A Ge atom (bonded to 1 H at 1.67 Å, 2 Si at 2.37 Å and 1 Ge at 2.41 Å; bonded to the added H; 5.9 Å into the Si0.75Ge0.25 from the interface) at interstitial H (charge +1; 6.8 Å into the Si0.75Ge0.25 from the interface) in a stack of SiO2/strained-Si0.75Ge0.25(001) (in-plane lattice constant of Si) was studied in HSE06 (remark: one small model of the interface; the alloy is an ordered stand-in), where its q_Ge (IAO, ground state) equals 0.17 e.